DFT results

| compound | space group | method | atomic volume [Å3/atom] |
|---|---|---|---|
| Fe4CoIr7 | P-3m1 | DFT (r2SCAN) | 13.4 |
| trigonal KGaZrBr₆ | P3̄1c, No. 163 | r2SCAN+rVV10 | 34.5 |